{"formula": "Pd2Si", "sg": "P-62m, No. 189", "case": "Ag_Si, lowest-energy inequivalent site, rich limits bounded by the elemental phases or spontaneous vacancy formation, competing compounds not considered", "xc": "RPBE on r2SCAN geometries", "remark": "not checked against measurements", "solution energy (Pd-rich, Ag from bulk Ag) [eV]": -0.21, "solution energy (Si-rich, Ag from bulk Ag) [eV]": 1.77}
{"formula": "amorphous SnO2", "case": "one He atom, at one cell's lowest site, centred 1.52 Å from the nearest atom of the undisturbed glass, closest contact He to O 2.33 Å", "xc": "r2SCAN+rVV10", "remark": "not checked against measurements; a learned potential made the glass; bonds of the glass change", "solution energy (from the free gas, negative if bound) [eV]": 0.35, "zero-point correction to the solution energy [eV]": 0.06}
{"formula": "NiSi2", "sg": "Fm-3m", "case": "Ti on Si's site", "xc": "optB86b-vdW on r2SCAN geometries", "remark": "not checked against measurements", "solution energy (against bulk Ti and bulk Si) [eV]": -0.62}
{"formula": "Ni2Al3", "sg": "P-3m1, No. 164", "case": "Ag_Ni", "xc": "PBEsol on r2SCAN geometries", "remark": "not checked against measurements", "solution energy (against bulk Ag and bulk Ni) [eV]": 1.60}
{"formula": "RhAl", "sg": "Pm-3m", "case": "Bi on Rh's site", "xc": "PBEsol on r2SCAN geometries", "remark": "not checked against measurements; may not be converged with the cell's size", "solution energy (against bulk Bi and bulk Rh) [eV]": 6.24}
{"formula": "NbSi2", "sg": "P6222, No. 180", "case": "H_i, lowest-energy site, H coordinated by 2 Si and 2 Nb, relative to gas-phase H2", "xc": "r2SCAN+rVV10 on rescaled r2SCAN geometries", "remark": "not checked against measurements", "solution energy (without zero-point energy) [eV]": 0.75, "solution energy (with zero-point energy from r2SCAN) [eV]": 0.81}
{"formula": "V2AlC", "sg": "P63/mmc", "case": "Cr on V's site", "xc": "RPBE on r2SCAN geometries", "remark": "not checked against measurements", "solution energy (against bulk Cr and bulk V) [eV]": 0.75}
{"formula": "W interstitial in a-Al3O3N", "case": "charge +1, Fermi level at the gap centre, ⟨lowest-energy site⟩ averaged over the simulation cells", "xc": "DD-PBE0 on r2SCAN geometries", "remark": "not checked against measurements; a learned potential made the glass", "solution energy (against a free W atom) [eV]": -3.05}
{"formula": "boron-doped amorphous silica (4 B per 15 Si, Si30B8O72 supercell)", "case": "one HF molecule, most stable site in a single supercell, center 2.69 Å from the nearest unperturbed host atom, shortest guest–host distance d(H–O) = 1.75 Å", "xc": "r2SCAN+rVV10", "remark": "not checked against measurements; the glass is a bond-switching model", "solution energy (from the free gas, negative if bound) [eV]": -0.54, "zero-point correction to the solution energy [eV]": 0.07}
{"formula": "an extra W atom in amorphous SiOₓ with x = 1.5", "case": "charge +3, Fermi level at mid-gap, mean over cells' lowest sites", "xc": "r2SCAN+rVV10 on r2SCAN geometries", "remark": "not checked against measurements; the glass is a bond-switching model; the glass settled further in some cells; charge or spin leaves the guest in some cells", "solution energy (against bulk W) [eV]": 9.62, "solution energy (against a free W atom) [eV]": 1.27}
{"formula": "Mo2C", "sg": "Pbcn, No. 60", "case": "Ta_i", "xc": "PBEsol on r2SCAN geometries", "remark": "not checked against measurements; it pushes an atom of Mo off its site", "solution energy (against bulk Ta) [eV]": 5.06}
{"formula": "RuSi", "sg": "Pm-3m, No. 221", "case": "Co_Ru", "xc": "PBEsol on r2SCAN geometries", "remark": "not checked against measurements; a structure wasn't relaxed in its final electronic state", "solution energy (against bulk Co and bulk Ru) [eV]": 0.81}
{"formula": "amorphous CaMgSi2O6", "case": "one H2 molecule, at one cell's lowest site, centred 2.6 Å from the nearest atom of the undisturbed glass, closest contact H to O 2.42 Å", "xc": "PBE0-D3(BJ) on r2SCAN+rVV10 geometries", "remark": "not checked against measurements; a learned potential made the glass", "solution energy (from the free gas, negative if bound) [eV]": -0.24}
{"formula": "WSi2", "sg": "I4/mmm, No. 139", "case": "P_i, most favorable site, P coordination: 4 Si + 3 W, host Si off-lattice, referenced to PH3 with H2 as product", "xc": "r2SCAN", "remark": "not checked against measurements", "solution energy (without zero-point energy) [eV]": 6.64, "solution energy (with zero-point energy) [eV]": 6.47}
{"formula": "Hf", "sg": "P63/mmc", "case": "Li on Hf's site", "xc": "optB86b-vdW on r2SCAN geometries", "remark": "not checked against measurements", "solution energy (against bulk Li) [eV]": 0.78}
{"formula": "amorphous GeSe", "case": "one Ar atom, at one cell's lowest site, centred 2.75 Å from the nearest atom of the undisturbed glass, closest contact Ar to Ge 3.24 Å", "xc": "PBE0-D3(BJ) on r2SCAN+rVV10 geometries", "remark": "not checked against measurements; a learned potential made the glass", "solution energy (from the free gas, negative if bound) [eV]": 0.35}